Within LDA on r²SCAN+rVV10 geometries, a free-standing (111) slab of monoclinic (P21/c) ZrO2 with 5 cation layers (49 Å² surface cell, 5 H2O added to each of the top and bottom faces) (remark: the same calculation in r2SCAN+rVV10 missed its lab check) is found to have a surface energy σ (mean of both faces, relative to the crystal and free H2O at 0 K) of -0.94 J/m2 and an adsorption energy per H2O relative to the bare film (negative if favorable) of -1.516 eV.